* amorphous InGaZnO4 of low density (4.75 g/cm³), O atom (bonded to 2 In and 1 Ga; 3.41 Å from the defect) at an O vacancy (charge +2; the missing O was bonded to 2 In and 1 Ga; nearest metals Ga at 2.0 Å, In at 2.4 Å, Zn at 2.8 Å, Ga at 2.8 Å and In at 2.8 Å): HSE06 on r2SCAN geometries (remark: such values missed their lab check; a learned potential made the glass; includes a lasting rearrangement of the glass; the sign means little, as η is near 1) quadrupole coupling C_Q of ¹⁷O -4.52 MHz
* atomic O adsorbed on α-cristobalite SiO2(101) with 4.9 Si-CH3 per nm², coverage 0.61 per nm²: rev-vdW-DF2//r2SCAN+rVV10 (remark: not checked against measurements; at best metastable, as a reacted form is lower in r2SCAN+rVV10) adsorption energy (negative if bound) -0.21 eV, adsorption energy (against half a free O2 molecule) 2.87 eV
* hydroxylated m-HfO₂(1̄11) with terminal and bridging OH coverages of 2.3 and 2.3 nm⁻², surface O atom (bonded to H and Hf, and to Si of the adsorbate; 0.1 Å above the adsorbate-free surface's top heavy atom) beside reacted SiCl2 (split into ClSi (on Hf and O) and Cl (on Hf)), coverage 0.76 per nm²: PBEsol ΔSCF on r2SCAN+rVV10 geometries (remark: its lab check passed, but had no case like this; other products may be lower) core-level O 1s binding energy (from the vacuum level of the adsorbate-free surface, calibrated to one measured line) 538.05 eV, core-level O 1s binding-energy shift (relative to the substrate's own line) 2.70 eV